First-principles data

When P incorporated on the Si sublattice (site 8 of 10) in SnGeSi₁₀ in Cm, #8 (x_P = 10%) is calculated with SCAN, the calculated gap between the highest occupied and lowest unoccupied levels is 0.000 eV.

We ran MACE-MPA-0 (machine-learned potential) on Mg2ZnSi3N6 in Cm and found that its atomic volume is 11.0 Å3/atom.